Computed values

Within r²SCAN+rVV10, TmHIBr [R3m] is found to have an energy separation ΔE to the next valence band of 0.03 eV. MnNiSb2 [P-3m1] was studied in r2SCAN meta-GGA, where its main component V$_{zz}$ of the EFG tensor at Mn equals -3.62 ×10²¹ V/m², its η$_{Q}$(Mn) equals 0.00, its magnitude of C$_{Q}$(Mn) equals 28.9 MHz, its highest zero-field quadrupole resonance frequency of the Mn nuclei equals 8.67 MHz, its main component V$_{zz}$ of the EFG tensor at Ni equals -1.24 ×10²¹ V/m² and its η$_{Q}$(Ni) equals 0.00.